DFT results

compound	symmetry	system	method	remark	result
amorphous In-Ga-Zn-O (In:Ga:Zn = 3:1:2)	-	Zn atom (bonded to 4 O; to 5 O without the defect; 2.65 Å from the defect) at interstitial H (charge +1; as a hydroxyl; nearest metals Zn at 2.3 Å, Ga at 2.4 Å, Zn at 2.7 Å, In at 2.8 Å and Ga at 2.9 Å)	LAK on r²SCAN geometries	such values missed their lab check; a learned potential made the glass	⁶⁷Zn quadrupole coupling constant (C_Q) 16.6 MHz
monoclinic ScAl₇N₈	Cm	substitutional antimony impurity at the aluminum site (Sb_{Al}), ordered compound, not a random alloy, Wyckoff site 2a, 4 × N at d_avg = 1.91 Å, Δμi = 0 for every element i (relative to the pure element)	HSE	not checked against measurements	defect formation energy with EF halfway between the VBM and CBM 5.90 eV; thermodynamically stable charge state at EF = E_VBM + Eg/2 2 e; energy of formation for net charge +2 with the electron chemical potential at the VBM 0.52 eV; energy of formation for net charge 0 with the electron chemical potential at the VBM 6.51 eV; energy of formation for net charge -1 with the electron chemical potential at the VBM 10.79 eV; energy of formation for net charge -2 with the electron chemical potential at the VBM 15.14 eV
gas-phase ion-pair formation e⁻ + SnH2(CF3) → SnH2⁺ (as loosely held pieces) + CF3⁻ + e⁻	-	-	CCSD(T)//ωB97X-D3(BJ)	not checked against measurements	reaction threshold energy from thermochemistry at 0 K 7.63 eV
amorphous In-Ga-Zn-O (In:Ga:Zn = 4:1:1)	-	O atom (of a hydroxyl; neighbours Ga at 1.90 Å (which has 4 O), Zn at 2.10 Å (5 O); H at 0.977 Å; 0.98 Å from the defect) at interstitial H (charge -1; as a hydroxyl; nearest metals Ga at 2.3 Å, In at 2.4 Å, In at 2.6 Å, Zn at 2.7 Å and In at 2.7 Å)	LAK on r²SCAN geometries	such values missed their lab check; a learned potential made the glass; metals trap two of the electrons, and in HSE06 such forms are almost never as stable as charge +1	¹⁷O quadrupole coupling C_Q (eQV_zz/h) -6.20 MHz; quadrupolar asymmetry parameter ηQ 0.48
surface-hydroxylated m-HfO₂(1̄11) (2.3 OH_t and 2.3 OH_br per nm²)	-	C atom (bonded to H, 2 C and Ru; one of 5 alike) of intact adsorbed (2,4-dimethylpentadienyl)(ethylcyclopentadienyl)ruthenium, coverage 0.76 × 10¹⁴ cm⁻²	HSE06 ΔSCF on r²SCAN+rVV10 geometries	not checked against measurements	core-level C 1s binding-energy shift (relative to C bonded to H, 2 C and Ru in gaseous Ru(EtCp)(dmpd), 1.43, 1.43 and 2.19 Å from its heavy neighbours) 0.04 eV
initially bare Al(111), after adsorbing 3.6 N per nm²	-	removal of one surface atom as Al(g), 0.83 nm² cell	r²SCAN+rVV10	not checked against measurements; a rebuilt layer, which a real surface needn't reach; an upper bound	energy required for removal at the least strongly held site found, any ligands being taken from the surface 4.75 eV
the gas-phase reaction S(NMe2)2 → S(NMe2) + NMe2	-	-	a collision-limit estimate on ωB97M(2)//PBE0-D3(BJ)	not checked against measurements	upper bound on log10(k∞/s⁻¹) at 200 °C -2.9; upper bound on log10(k∞/s⁻¹) at 300 °C 1.1; upper bound on log10(k∞/s⁻¹) at 400 °C 3.9
Si vacancy on the Os/Si-terminated (110) surface of CsCl-type OsSi	-	unreconstructed	RPBE	not checked against measurements; this ideal face wouldn't be stable in equilibrium	effective formation energy (stoichiometric bulk reference, 300 °C) 2.35 eV
amorphous In-Ga-Zn-O (In:Ga:Zn = 1:1:4)	-	O atom (bonded to 2 In and 2 Zn at 1.98 to 2.32 Å), non-defective cell, melt-quench realization 3	HSE06 on r²SCAN geometries	such values missed their lab check; a learned potential made the glass	¹⁷O quadrupole coupling C_Q (eQV_zz/h) 1.64 MHz
amorphous InGaZnO4 of low density (4.75 g/cm³)	-	Ga atom (bonded to 4 O; 3.05 Å from the defect) at an O vacancy holding one H (charge +1; as H on metal; the missing O was bonded to 2 Ga and 1 Zn; nearest metals Zn at 2.0 Å, Ga at 2.5 Å, Ga at 3.3 Å, In at 3.6 Å and In at 3.7 Å)	r²SCAN	not checked against measurements; a learned potential made the glass; includes a lasting rearrangement of the glass; without the cell's charged background, about 0.2 eV higher per unit of positive charge; with the core hole its sign may differ	initial-state gallium 1s core-electron binding energy minus its mean value in the film without defects 0.03 eV; initial-state gallium 1s core-electron binding energy minus that of the same atom without the defect -0.35 eV
adlayer of dmpd on Ru(0001)	-	1.02 nm² cell, dmpd: 2,4-dimethylpentadienyl	rev-vdW-DF2	-	Φ at 3.9 adsorbates per nm² 3.53 eV; layer-averaged Bader charge of the adsorbates at a surface density of 3.9 nm⁻² -0.52 e
reaction NO* → N* + O* on Sc/Si-terminated ScSi(010) (axes c < a < b)	-	-	RPBE//rev-vdW-DF2	not checked against measurements; the program warned about an electronic state	reaction energy with each species adsorbed separately -2.39 eV
gas-phase oxygen atom transfer reaction PtCl₂(CO) + N₂O → PtOCl₂(CO) + N₂	-	-	transition-state theory with Eckart tunneling on ωB97M-V//ωB97X-D3(BJ)	this method missed its lab check on rates; needs a change of spin, so may be far slower; strong spin-orbit coupling is left out	high-pressure-limit log₁₀(reaction efficiency per collision) on the singlet PES at 100 °C -18.6; high-pressure-limit log₁₀(reaction efficiency per collision) on the singlet PES at 200 °C -15.4; high-pressure-limit log₁₀(reaction efficiency per collision) on the singlet PES at 300 °C -13.3; high-pressure-limit log₁₀(reaction efficiency per collision) on the singlet PES at 400 °C -11.8
a free-standing (112) film of 8 cation layers cut from tetragonal (P42/nmc) ZrO2	-	indexed on a 3.6 × 3.6 × 5.2 Å cell, with 1 × (O replaced by NH) on each face per 37 Å² cell	HSE06 on r²SCAN+rVV10 geometries	this method missed its lab check; it may have no barrier to the lower form; sensitive to the arrangement of H; only metastable; the k-mesh can miss a band edge	mean bulk-based ionization potential (IP) of the top and bottom surfaces 7.82 eV
gaseous SrBr⁻	-	singlet, anion of: strontium monobromide	ωB97X-D3(BJ)	-	Hirshfeld charge q(Sr) -0.46 e; Hirshfeld charge q(Br) -0.55 e
ferroelectric lithium metaniobate	R3c	substitutional tin impurity at the lithium site (Sn_{Li}), using elemental reference phases for the atomic chemical potentials	HSE	not checked against measurements	defect formation energy with EF halfway between the VBM and CBM 0.35 eV; thermodynamically stable charge state at EF = E_VBM + Eg/2 3 e; energy of formation for net charge +3 with the electron chemical potential at the VBM -7.50 eV; energy of formation for net charge +1 with the electron chemical potential at the VBM 0.85 eV
protonolysis channel of the gas-phase WF₆ + (CH₃)₃CNH₂ reaction leading to W((CH₃)₃CNH)F₅ + HF	-	-	PBE0-D3(BJ)//ωB97X-D3(BJ)	the same calculation in ωB97M-V missed its lab check on activation energies	enthalpy of activation at 298 K (singlet pathway, from separated reactants) 86.0 kJ/mol
gaseous BCl3(AsH3)	-	name: (arsine)trichloroboron	ωB97M-V//ωB97X-D3(BJ)	not checked against measurements	vertical ionisation energy (VIE) 10.31 eV; adiabatic electron affinity (AEA) with the anion as a loose complex of fragments 1.89 eV; vertical electron detachment energy of the weakly bound anionic fragment complex 5.03 eV
tetragonal niobium monoarsenide	I4₁md	freestanding 1.18 nm thick membrane with (001) surface orientation, made, 8 atomic layers thick, inequivalent surfaces, Nb-terminated top covered by an ordered fluorine overlayer at 8.3 atoms nm⁻², T = 300 K, current ∥ the less conductive in-plane ⟨100⟩ axis	RPBE on rescaled r²SCAN geometries	not checked against measurements	ballistic conductance per unit width at E − EF = -0.2 eV 4.68 G₀/nm; ballistic conductance per unit width at E − EF = -0.1 eV 3.79 G₀/nm; ballistic conductance per unit width at E − EF = +0.1 eV 2.74 G₀/nm; ballistic conductance per unit width at E − EF = +0.2 eV 1.67 G₀/nm
hexagonal Pd₂Ge	P6̄2m	geometry optimized at the r²SCAN level	LAK	-	⟨vF⟩ 8.51 ×10⁵ m/s
gaseous pyrrolidine	-	C atom (bonded to 2 H and 2 C; one of 2 alike), isolated gas-phase molecule	r²SCAN ΔSCF on r²SCAN+rVV10 geometries	-	C 1s binding energy (referenced to the vacuum level, calibrated to one measured line) 290.44 eV; C 1s core-level shift with respect to C bound to 4 H atoms in gaseous CH₄ -0.40 eV; initial-state contribution to the C 1s core-level shift relative to C bonded to 4 H in gas-phase CH₄ 0.40 eV; final-state term of ΔBE(C 1s) vs. gas-phase CH₄ (reference C bonded to 4 H) -0.80 eV
the first transition state in the aqueous cleavage of the In-Sb bond of InCl2(H2O)-SbH2 (a cluster model of InSb) by H3PO4	-	3 further explicit waters, etchant at 1 mol/L, a path on which the metal first binds the new group; at this point: In-O forms	ωB97M-V/SMD//B3LYP-D4	-	Wiberg bond index (WBI) for the In-Sb bond to the departing group 0.99; IAO atomic charge at the In centre 0.94 e; leaving Sb atom charge (IAO) 0.18 e; forming-bond In–O Wiberg index 0.14
surface reaction CHCHCH_ads → C₂H₂_ads + CH_ads over Cu(111)	-	-	RPBE//rev-vdW-DF2	not checked against measurements	reaction energy with each species adsorbed separately 0.99 eV
a-Si₃N₄ with 4.3 NH₂/nm² and 4.3 NH/nm²	-	(1,3-cyclohexadiene)(p-cymene)ruthenium adsorbed on a full inhibitor layer of acetic acid (bound by AcOH + NH2* → C2H3O2* + NH3; 4.3 per nm²), less one molecule per cell,, cell footprint 1.16 nm²	transition-state theory on ωB97M-V//r²SCAN+rVV10	not checked against measurements; one patch of a glass that a learned potential made; the slab has a lower form; with estimated vibrations	kB T² d ln k_des/dT for molecular desorption at 250 °C 1.16 eV; log10 of the rate coefficient for molecular desorption in s⁻¹ at 150 °C 5.1; log10 of the rate coefficient for molecular desorption in s⁻¹ at 250 °C 7.8; log10 of the rate coefficient for molecular desorption in s⁻¹ at 350 °C 9.5
(101) surface of α-cristobalite SiO₂ with 4.9 Q³ silanols/nm²	-	band of the Si-O stretch of O bonded to Hf and Si (mixed with the Hf-O stretch of O bonded to Hf and Si; one mode per cell) at the reacting site before the step Hf-O-H* + SiH3(NiPr2) → Hf-O-SiH3* + HNiPr2 (earlier: HfCl4 binds at O-H and loses Cl as HCl, then H2O replaces the grafted group's Cl with OH, releasing HCl (three times)), cell covering 1.6 square nanometres	rev-vdW-DF2	-	avg. bond length (stretching bonds) 1.621 Å
Hf–O bond rupture upon HF₂⁻ attack on the Hf-silicate model compound Hf(OH)₃-OSi(OH)₃ in aqueous media	-	microsolvated by 3 extra waters, 1 mol/L etchant, metal binds the entering ligand first	r²SCAN-D4/SMD//B3LYP-D4	this method missed its lab check; no saddle was found, so a constrained structure stands in for it; includes the metal's uptake of water; the metal may hold too few waters; forms with a further bridge, which can be much lower, were left out	ΔG‡ of TS4 (Hf–O bond scission) measured from the separated reactants at 25 °C -67.9 kJ/mol
the gas-phase dissociative ionization e⁻ + CoF(CO) → Co(CO)⁺ + F + 2 e⁻	-	-	PBE0-D3(BJ)//ωB97X-D3(BJ)	not checked against measurements	reaction threshold energy from thermochemistry at 0 K 12.28 eV
isolated neutral K–V atom pair	-	lowest-energy spin-unrestricted solution found	scalar-relativistic MP2	unlike r2SCAN's	net unpaired electron count at an internuclear distance of 0.35 Å 0.00
gaseous TaCl4(OiPr)	-	-	PBE0-D3(BJ)	-	shortest Ta-Cl distance, centre to ligand 2.291 Å; d_max(Ta-Cl), center to ligand 2.344 Å; Ta-O bond distance, center to ligand 1.809 Å; intrinsic atomic orbital (IAO) charge of the central Ta atom 1.44 e; q(Ta) of the central atom from Bader analysis 2.71 e
vacant O site with 2 hydrogen atoms introduced, located close to where amorphous Al₂O₃ meets the (001) face of bixbyite In₂O₃	-	7.3 Å past interface 1 into the bixbyite In₂O₃	r²SCAN	one site in one model; the passivant doesn't stay bonded at the defect; an unsure charge correction; not checked against measurements	binding energy (positive if bound) relative to 2 separate atoms of interstitial H 7.3 Å into the bixbyite In2O3 (Fermi level at the VBM of bixbyite In2O3) -0.66 eV; binding energy (positive if bound) relative to 2 separate atoms of interstitial H 7.3 Å into the bixbyite In2O3 (Fermi level at mid-gap of bixbyite In2O3) -0.66 eV
Mo(321) surface with adsorbed Mo(cyclo[CCHCHCHCH])(CH₂CHCH₂)(CO)₂	-	-	optB88-vdW//rev-vdW-DF2	the same calculation in rev-vdW-DF2 missed its lab check	formation energy taking Mo(s), CH₄(g), H₂O(g) and H₂(g) as the reference states 6.95 eV
gas-phase reaction Zr(MeCp)(NH2)3 → Zr(MeCp)(NH2)2 + NH2	-	-	r²SCAN-D4//PBE0-D3(BJ)	not checked against measurements	reaction enthalpy for bond cleavage at 298 K 379.8 kJ/mol